{"formula": "Ru2Co3Ni", "sg": "#156", "case": "(11-20) slab, 6.5 Å thick film", "xc": "HSEsol", "remark": "doubtful: the cells may be in different spin or electronic states, so their differences needn't come from the stated change", "magnetic moment per atom [μB/atom]": 1.31}